DFT results

## Cu$_2$O(100) with 5.6 bridging OH per 100 Å² (model for the native oxide on copper), reaction HfI4 → HfI3* + I* (with one of the surface's OH pulled off it and onto the Hf in the product's settled form), 1.43 nm² slab cell, gas phase at 10 Pa
transition-state theory on rev-vdW-DF2//r2SCAN+rVV10 results
remark: this method missed its lab check on sticking probabilities; a lower path may exist; the saddle covers only part of the step
log10 of the reverse rate constant in s⁻¹ (250 °C): 0.1
log10 of the reaction probability per collision (250 °C): 0.0

## a-Al$_2$O$_3$ surface covered with fluorine at 7.2 atoms/nm², reaction F* + HfCl4 → Cl* + HfFCl3, 1.11 nm² slab cell, gas phase at 10 Pa
transition-state theory on ωB97M-V//r2SCAN+rVV10 results
remark: r2SCAN+rVV10 missed its lab check on sticking probabilities; a higher saddle may lie on the way; a lower path may exist; one patch of a glass that a learned potential made; other bonds change too; the saddle may be that of another motion; the slab has a lower form; with estimated vibrations
log10 of the reverse rate constant in s⁻¹ (250 °C): 3.9
log10 of the reaction probability per collision (250 °C): -0.1